DFT results

| crystal | system | theory | remark | log10 of the backward rate constant in site⁻¹ s⁻¹ at 300 °C and unit coverages |
|---|---|---|---|---|
| reaction Ru(Cp)* → Ru(cyclo[CCHCHCHCH])* + H* on Ru(0001) precovered with 3.9 O per nm² | in-plane cell area 1.02 nm² | harmonic transition-state theory on optB88-vdW//rev-vdW-DF2 | the same calculation in rev-vdW-DF2 missed its lab check on clean surfaces' barriers; an adsorbate's ring lies on the surface, and has nearly left its metal | 10.0 |